crystal & symmetry & case & method & remark & result \\
\hline
ZnCl2 & P42/nmc & Ga substituting for Zn, 1 in 8 & PBE+D3 & doubtful & total magnetic moment per cell 0.087 μB; highest spin magnetic moment among all atomic sites 0.035 μB \\
TiSiO$_4$ & Cmmm & neutral Si vacancy defect, 24-site supercell & PBEsol & doubtful: the moment doesn't fit the electron count, so bands are partly filled on this k-mesh & total magnetic moment per cell 3.875 μB; highest spin magnetic moment among all atomic sites 0.779 μB \\
BP & P6$_3$/mmc & neutral P vacancy defect, 48-site supercell & rVV10 & doubtful: the moment doesn't fit the electron count, so bands are partly filled on this k-mesh & total magnetic moment per cell 0.560 μB; highest spin magnetic moment among all atomic sites 0.040 μB \\
HfZrO4 & Pc & La substituting for Zr, 1 in 4 & r2SCAN & - & total magnetic moment per cell 1 μB; highest spin magnetic moment among all atomic sites 0.519 μB \\
SrCu$_2$O$_2$ & Fddd & Sr-site Ag, 1-in-6 replacement & PBE & doubtful & total magnetic moment per cell 0.975 μB \\
Al2S3 & R-3c & neutral Al vacancy, 30-atom cell & LDA & doubtful & total magnetic moment per cell 0.000 μB; highest spin magnetic moment among all atomic sites 0.000 μB \\
InPS$_4$ & I$\bar{4}$ & neutral In vacancy defect, 30-site supercell & HSE06@PBE & doubtful & total magnetic moment per cell 1 μB; highest spin magnetic moment among all atomic sites 0.191 μB \\
InGa$_2$As$_3$ & P3m1 & As-site Sn (site 5 of 6), 1-in-18 replacement & PBEsol & doubtful: the moment doesn't fit the electron count, so bands are partly filled on this k-mesh & total magnetic moment per cell 0.681 μB; highest spin magnetic moment among all atomic sites 0.160 μB \\
wurtzite MgTe & - & Mg-site Ga, 1-in-18 replacement & HSE06 & doubtful & total magnetic moment per cell 1 μB \\
MgZn$_5$O$_6$ & Cm & Zn-site Ag (site 5 of 5), 1-in-15 replacement & revPBE+D3(BJ) & - & total magnetic moment per cell 1 μB; highest spin magnetic moment among all atomic sites 0.279 μB \\
ordered Si$_{0.5}$Ge$_{0.5}$ & P3m1 & neutral Si vacancy defect (site 2 of 6), 48-site supercell & PBE & doubtful: the moment doesn't fit the electron count, so bands are partly filled on this k-mesh & total magnetic moment per cell 0.513 μB; highest spin magnetic moment among all atomic sites 0.066 μB \\
B3 AlAs & - & neutral As vacancy defect, 54-site supercell & PBE & doubtful: the moment doesn't fit the electron count, so bands are partly filled on this k-mesh & total magnetic moment per cell 0.750 μB; highest spin magnetic moment among all atomic sites 0.042 μB \\
BiF5 & I4/m & neutral Bi vacancy, 24-atom cell & PBE+D3(BJ) & - & total magnetic moment per cell 1 μB; highest spin magnetic moment among all atomic sites 0.145 μB \\
ordered Sc$_{0.625}$Al$_{0.375}$N & C2/m & neutral Sc vacancy defect (site 2 of 3), 32-site supercell & PBEsol & doubtful & total magnetic moment per cell 0.321 μB; highest spin magnetic moment among all atomic sites 0.079 μB \\
ordered Ge$_{0.5}$Si$_{2.5}$N$_4$ & I$\bar{4}$ & neutral N vacancy defect (next to 3 Si), 28-site supercell & PBE & - & total magnetic moment per cell 1 μB; highest spin magnetic moment among all atomic sites 0.172 μB \\
Pb2ZrTiO6 & Pmm2 & neutral Zr-on-Pb antisite, 30-atom cell & PBEsol & doubtful: the moment doesn't fit the electron count, so bands are partly filled on this k-mesh & total magnetic moment per cell 1.417 μB; highest spin magnetic moment among all atomic sites 0.413 μB \\